Computed values

cubic HfTaRu2 (Fm-3m) | SevenNet-l3i5 (machine-learned potential) | atomic volume: 16.6 Å3/atom
orthorhombic BaCa2Sn (Cmcm), (001)-oriented surface, 13.5 Å film | r²SCAN | surface energy: 0.62 J m-2
Ca3Ni2Ga3 (P21/m), Hf substituting for Ca (9-fold site), 1 in 12 | BEEF-vdW | density of states within about 0.4 eV of the Fermi energy: 0.657 states/eV per atom
tetragonal Ta4Ru3Al (P4/mmm), (110)-oriented surface, 8.5 Å film | r²SCAN | calculated energy band gap: 0.00 eV
Ag12Zn3Ga (P4/mmm), neutral Zn-on-Ag antisite (site 3 of 5), 32-atom cell | GGA-PBEsol | density of states within about 0.4 eV of the Fermi energy: 0.292 states/eV per atom
Y2CuTe, (010)-cut slab, about 11 Å thick (on the ordered crystal's own axes), with Se for the outermost Te | vdW-DF | calculated energy band gap: 0.00 eV
NbRhPtCu (I-4m2), Fe substituting for Pt, 1 in 8 | r²SCAN | density of states within about 0.4 eV of the Fermi energy: 0.458 states/eV per atom | spin polarisation near the Fermi level: -10.29 % | total spin magnetic moment of the cell: 1.873 Bohr magnetons | largest on-site spin moment: 2.583 Bohr magnetons
Mg2PdAu8 (C2/m), (110) surface, 7.8 Å film | HSE | workfunction: 4.29 eV
tetragonal La2AsSe (P4/mmm) | optB88-vdW (remark: doubtful: it includes the strain energy of another functional's geometry) | formation energy from the elements: -1.88 eV atom⁻¹
rhombohedral Ba2Mg3Ag (R-3m) | r²SCAN | lattice parameter a: 6.361 angstrom | c: 16.30 angstrom
tetragonal IrRh4 (I4/m), (110)-oriented surface, 4.2 Å film | GGA-PBEsol | surface energy: 3.09 J m-2
HfTaAg (P4/nmm), Mo substituting for Ta, 1 in 8 | AM05 (remark: doubtful: it includes the strain energy of another functional's geometry) | energy of substitution: -0.20 eV
tetragonal In4AlPSb4 (I-4m2) | HSE | lattice parameter a: 4.479 angstrom | c: 31.73 angstrom | theoretical density: 5.240 g/cm3 | mean nearest-neighbour distance: 2.715 angstrom | average nearest-neighbor distance around P (CN = 4): 2.629 angstrom
trigonal PtCuAl (P-3m1) | GGA-PBEsol (remark: without LO-TO splitting) | highest phonon wavenumber at q = 0 (without LO–TO splitting): 311 cm^-1
monoclinic Sr2ZnPAs (P21/m) | r²SCAN+rVV10 | formation energy from the elements: -1.08 eV atom⁻¹
rhombohedral CaBi2ZrO6 (R3), point defect Va_O^0 (4-fold site), 30-atom cell, from the pure elements | DFT-LDA (remark: doubtful: it includes the strain energy of another functional's geometry) | energy of formation: 4.20 eV
BaPdNiZn (R3m), (11-20) surface, 8.6 Å film | GGA-PBEsol | surface energy: 0.98 J m-2
orthorhombic Mg5Au6Ga (Immm), (001)-oriented surface, 13.9 Å film | GGA-PBEsol | density of states within about 0.2 eV of the Fermi energy: 0.299 states/eV per atom
orthorhombic La3NiSi3 (Imm2), (010)-oriented surface, 6.5 Å film | EV93 | density of states within about 0.2 eV of the Fermi energy: 1.219 states/eV per atom
rhombohedral NaBa3RuO6 (R-3c), point defect Fe_Ru, 1 in 4 | r²SCAN (remark: not the ground state; doubtful: two programs disagree under PBEsol) | energy of substitution: 0.12 eV
Ga2TaSbO8 (Cmmm) | GW (G0W0 from r²SCAN) | calculated largest energy gap near the Fermi level: 3.593 eV | calculated E_gap (HOMO-LUMO): 3.593 eV
orthorhombic MgVO3 (Cmcm), (010)-oriented surface, 20.3 Å film | r²SCAN+rVV10 | calculated energy band gap: 1.46 eV
monoclinic WMoS2Te2 (Pm), freestanding sheet, 2 layers | r²SCAN+rVV10 | mean nearest-neighbour distance: 2.509 angstrom | out-of-plane distance between the outermost atoms: 10.64 angstrom | avg. interlayer spacing: 7.093 angstrom
Zr2VFe3 (P63/mmc) | GGA-PBEsol | formation energy from the elements: -0.28 eV atom⁻¹
Ti2AlO5 (Cmcm), (001) surface, 9.7 Å film | optPBE-vdW | density of states within about 0.2 eV of the Fermi energy: 0.506 states/eV per atom
cubic MgRh2In (Fm-3m), (110)-oriented surface, 6.6 Å film | vdW-DF3-opt1 (remark: doubtful) | density of states within about 0.2 eV of the Fermi energy: 0.686 states/eV per atom
monoclinic Ag4Al7 (C2/m), (001)-oriented surface, 13.1 Å film | r²SCAN | mean nearest-neighbour distance: 2.785 angstrom | film thickness (nucleus to nucleus): 12.69 angstrom | shortest interatomic distance: 2.758 angstrom
stannite Ag2CdSnS4, point defect Bi_S, 1 in 16 | HSE (remark: doubtful: it includes the strain energy of another functional's geometry) | energy of substitution: 2.06 eV
rhombohedral Y2VIr3 (R-3m), point defect Ir_V^0, 24-atom cell | r²SCAN | density of states within about 0.4 eV of the Fermi energy: 0.632 states/eV per atom
triclinic Rb4Cd4O2Se3S (P1) | GGA-PBEsol | mh* (harmonic average over directions): 0.578 mₑ | ΔE_mix vs. C2/m Rb2Cd2OSe2 and C2/m Rb2Cd2OS2: 1.485 meV atom⁻¹
AuSb4Te7 (P-3m1), Bi substituting for Sb (site 2 of 2), 1 in 12 | r²SCAN+rVV10 | energy of substitution: -0.31 eV
tetragonal ZrMoN (P4/nmm), (100)-oriented surface, 4.8 Å film | GGA-PBEsol | surface energy: 3.16 J m-2